Simulation summary

Compound & Space group & Functional & Remark & ΔE_mix vs. R-3m Fr3Ag3Sb2 and R-3m Fr3Cu3Sb2 [meV per atom] \\
\hline
Fr3Cu2AgSb2 & C2/m & r2SCAN & doubtful: the cell and its end members may not have kept one structure & -0.939 \\